First-principles data

According to r2SCAN+rVV10, the (110) surface of CsI2 in I4/mmm has a surface energy σ of 0.13 J/m^2. According to r2SCAN, Sr3PbCl8 in I4/mmm has a mass per unit volume of 3.66 g/cc, a decomposition energy ΔE_d (compound minus competing phases) of 4 meV atom⁻¹ and an E_coh per atom of 4.01 eV atom⁻¹.